DFT results

formula	symmetry	method	atomic volume predicted by a machine-learning interatomic potential [A^3/atom]	ML-potential formation energy E_form [eV per atom]	energy above competing phases from a machine-learned potential [meV atom⁻¹]
GaPd2Te2	P63/mmc, No. 194	the learned potential PET-MAD, at its own relaxed structure and not DFT's	21.68	-0.374	106